r²SCAN predicts that Nb2FeCoIr2Zn2 [P-4m2] has a states at the Fermi level per eV per atom of its element (Nb 4d) of 0.40, a states at the Fermi level per eV per atom of its element (Fe 3d) of 1.46, a states at the Fermi level per eV per atom of its element (Co 3d) of 0.45, a states at the Fermi level per eV per atom of its element (Ir 5d) of 0.33 and a states at the Fermi level per eV per atom of its element (Zn 3d) of 0.014.
r²SCAN gives the manganese germanide Mn₆Ge₅ [C2/m, #12] a states at the Fermi level per eV per atom of its element (Mn 3d) of 0.56, a states at the Fermi level per eV per atom of its element (Ge 4s) of 0.022 and a states at the Fermi level per eV per atom of its element (Ge 4p) of 0.22.
r²SCAN gives La2CoSi [P21/m] a states at the Fermi level per eV per atom of its element (La 5d) of 0.80, a states at the Fermi level per eV per atom of its element (La 4f) of 0.074, a states at the Fermi level per eV per atom of its element (Co 3d) of 0.60 and a states at the Fermi level per eV per atom of its element (Si 3p) of 0.43.
r²SCAN predicts that the neodymium copper germanide Nd₃Cu₄Ge₄ [Immm, #71] has a states at the Fermi level per eV per atom of its element (Nd 5d) of 0.33, a states at the Fermi level per eV per atom of its element (Cu 3d) of 0.090, a states at the Fermi level per eV per atom of its element (Ge 4s) of 0.011 and a states at the Fermi level per eV per atom of its element (Ge 4p) of 0.20.
r²SCAN gives LaMg2PtSn [I4mm] a states at the Fermi level per eV per atom of its element (La 5d) of 0.66, a states at the Fermi level per eV per atom of its element (La 4f) of 0.077, a states at the Fermi level per eV per atom of its element (Pt 5d) of 0.18, a states at the Fermi level per eV per atom of its element (Sn 5s) of 0.027 and a states at the Fermi level per eV per atom of its element (Sn 5p) of 0.48.
r²SCAN gives Ba2MgPtO6 [Fm-3m] a states at the Fermi level per eV per atom of its element (Ba 5d) of 0.063, a states at the Fermi level per eV per atom of its element (Pt 5d) of 0.88 and a states at the Fermi level per eV per atom of its element (O 2p) of 0.29.
r²SCAN gives intermetallic SrMgIn₂ [Pnma, #62] a states at the Fermi level per eV per atom of its element (Sr 4d) of 0.35, a states at the Fermi level per eV per atom of its element (In 5s) of 0.071 and a states at the Fermi level per eV per atom of its element (In 5p) of 0.25.
r²SCAN+rVV10 predicts that BiS [P-3m1] has a states at the Fermi level per eV per atom of its element (Bi 6s) of 0.005, a states at the Fermi level per eV per atom of its element (Bi 6p) of 0.13 and a states at the Fermi level per eV per atom of its element (S 3p) of 0.017.
r²SCAN predicts that intermetallic CaRuGa₄ [Pmma, #51] has a states at the Fermi level per eV per atom of its element (Ca 3d) of 0.29, a states at the Fermi level per eV per atom of its element (Ru 4d) of 0.82, a states at the Fermi level per eV per atom of its element (Ga 4s) of 0.036 and a states at the Fermi level per eV per atom of its element (Ga 4p) of 0.37.
r²SCAN gives Sr7Al4Sn9 [Fmm2] a states at the Fermi level per eV per atom of its element (Sr 4d) of 0.40, a states at the Fermi level per eV per atom of its element (Al 3p) of 0.20, a states at the Fermi level per eV per atom of its element (Sn 5s) of 0.050 and a states at the Fermi level per eV per atom of its element (Sn 5p) of 0.26.
r²SCAN gives intermetallic Sc₅RuRh₄ [P4/mmm, #123] a states at the Fermi level per eV per atom of its element (Sc 3d) of 0.23, a states at the Fermi level per eV per atom of its element (Ru 4d) of 0.16 and a states at the Fermi level per eV per atom of its element (Rh 4d) of 0.14.
r²SCAN gives the calcium manganese niobium nitride Ca₃MnNb₃N₈ [R-3m, #166] a states at the Fermi level per eV per atom of its element (Ca 3d) of 0.13, a states at the Fermi level per eV per atom of its element (Mn 3d) of 0.16, a states at the Fermi level per eV per atom of its element (Nb 4d) of 0.42 and a states at the Fermi level per eV per atom of its element (N 2p) of 0.069.
r²SCAN predicts that Ni2ZrTe3 [C2/m] has a states at the Fermi level per eV per atom of its element (Ni 3d) of 0.84, a states at the Fermi level per eV per atom of its element (Zr 4d) of 0.48, a states at the Fermi level per eV per atom of its element (Te 5s) of 0.011 and a states at the Fermi level per eV per atom of its element (Te 5p) of 0.28.
r²SCAN gives V4WFe [P4/mmm] a states at the Fermi level per eV per atom of its element (V 3d) of 0.68, a states at the Fermi level per eV per atom of its element (W 5d) of 0.57 and a states at the Fermi level per eV per atom of its element (Fe 3d) of 0.22.
r²SCAN gives intermetallic YPd₃In₂ [Pnma, #62] a states at the Fermi level per eV per atom of its element (Y 4d) of 0.50, a states at the Fermi level per eV per atom of its element (Pd 4d) of 0.17, a states at the Fermi level per eV per atom of its element (In 5s) of 0.052 and a states at the Fermi level per eV per atom of its element (In 5p) of 0.39.
r²SCAN predicts that Mg3Rh2Cu [P4/mmm] has a states at the Fermi level per eV per atom of its element (Rh 4d) of 0.39 and a states at the Fermi level per eV per atom of its element (Cu 3d) of 0.042.
r²SCAN gives Sc2CoRh [Fm-3m] a states at the Fermi level per eV per atom of its element (Sc 3d) of 0.21, a states at the Fermi level per eV per atom of its element (Co 3d) of 0.11 and a states at the Fermi level per eV per atom of its element (Rh 4d) of 0.15.
r²SCAN predicts that the strontium nickel arsenide SrNi₄As₂ [Cmmm, #65] has a states at the Fermi level per eV per atom of its element (Sr 4d) of 0.30, a states at the Fermi level per eV per atom of its element (Ni 3d) of 1.14, a states at the Fermi level per eV per atom of its element (As 4s) of 0.030 and a states at the Fermi level per eV per atom of its element (As 4p) of 0.52.
r²SCAN gives the zirconium nickel arsenide ZrNiAs₂ [P4/nmm, #129] a states at the Fermi level per eV per atom of its element (Zr 4d) of 0.33, a states at the Fermi level per eV per atom of its element (Ni 3d) of 0.41, a states at the Fermi level per eV per atom of its element (As 4s) of 0.028 and a states at the Fermi level per eV per atom of its element (As 4p) of 0.20.
r²SCAN gives intermetallic Ti₂IrGa [F-43m, #216] a states at the Fermi level per eV per atom of its element (Ti 3d) of 0.70, a states at the Fermi level per eV per atom of its element (Ir 5d) of 0.31, a states at the Fermi level per eV per atom of its element (Ga 4s) of 0.005 and a states at the Fermi level per eV per atom of its element (Ga 4p) of 0.049.
r²SCAN predicts that intermetallic VNi₆Ir [Amm2, #38] has a states at the Fermi level per eV per atom of its element (V 3d) of 0.73, a states at the Fermi level per eV per atom of its element (Ni 3d) of 0.97 and a states at the Fermi level per eV per atom of its element (Ir 5d) of 0.45.
r²SCAN predicts that Sc₃SbPO [P2₁/m, #11] has a states at the Fermi level per eV per atom of its element (Sc 3d) of 0.64, a states at the Fermi level per eV per atom of its element (Sb 5s) of 0.003, a states at the Fermi level per eV per atom of its element (Sb 5p) of 0.080, a states at the Fermi level per eV per atom of its element (P 3p) of 0.036 and a states at the Fermi level per eV per atom of its element (O 2p) of 0.036.
r²SCAN predicts that intermetallic MgHfGa₆ [P4/mmm, #123] has a states at the Fermi level per eV per atom of its element (Hf 5d) of 0.66, a states at the Fermi level per eV per atom of its element (Ga 4s) of 0.10 and a states at the Fermi level per eV per atom of its element (Ga 4p) of 0.22.
r²SCAN predicts that the lanthanum gold aluminum germanide La₂Au₄Al₃Ge [P-4m2, #115] has a states at the Fermi level per eV per atom of its element (La 5d) of 0.97, a states at the Fermi level per eV per atom of its element (La 4f) of 0.11, a states at the Fermi level per eV per atom of its element (Au 5d) of 0.12, a states at the Fermi level per eV per atom of its element (Al 3p) of 0.48, a states at the Fermi level per eV per atom of its element (Ge 4s) of 0.059 and a states at the Fermi level per eV per atom of its element (Ge 4p) of 0.29.